| compound | symmetry | case | functional | formation energy E_f [eV] |
|---|---|---|---|---|
| Co₆NiGe₄ (cobalt nickel germanide) | P3m1 | neutral cobalt vacancy (site 5 of 6), 33-atom cell, μ_i = μ_i(pure element) | PET-OMat-S (machine-learned potential) | -0.02 |